{"formula": "InN₆Sc₂Y₃", "sg": "P2/m", "xc": "GGA-PBEsol", "bulk elastic modulus [GPa]": 179}
{"formula": "CuNiPdSn₂", "sg": "P3m1", "xc": "SevenNet-0 (machine-learned potential)", "bulk elastic modulus [GPa]": 112}
{"formula": "Hf₃NbNi₂", "sg": "Fmm2", "xc": "PET-OMat-S (machine-learned potential)", "bulk elastic modulus [GPa]": 136}
{"formula": "Al₅GaSb₆", "sg": "C222", "xc": "GGA-PBEsol", "bulk elastic modulus [GPa]": 54}
{"formula": "MoTaV₂W₂", "sg": "Amm2", "xc": "PET-OMAD-S (machine-learned potential)", "bulk elastic modulus [GPa]": 227}
{"formula": "NbV₅", "sg": "Cmmm", "xc": "PET-OMat-S (machine-learned potential)", "bulk elastic modulus [GPa]": 162}
{"formula": "ScLaYAg", "sg": "P4mm", "xc": "GGA-PBEsol", "bulk elastic modulus [GPa]": 47}
{"formula": "Cd8S5Te3", "sg": "P3m1", "xc": "Stillinger-Weber (force field)", "bulk elastic modulus [GPa]": 52}
{"formula": "AuGeLa₂", "sg": "Fm3̄m", "xc": "GGA-PBEsol", "bulk elastic modulus [GPa]": 70}
{"formula": "AsBaLi", "sg": "P6̄m2", "xc": "GGA-PBEsol", "bulk elastic modulus [GPa]": 38}
{"formula": "As₂LiTi₆", "sg": "P6̄2m", "xc": "GGA-PBEsol", "bulk elastic modulus [GPa]": 128}
{"formula": "PtRu₄Ti₃", "sg": "Pmmm", "xc": "MACE-MPA-0 (machine-learned potential)", "remark": "doubtful: the cell is unstable against strain in DFT", "bulk elastic modulus [GPa]": 242}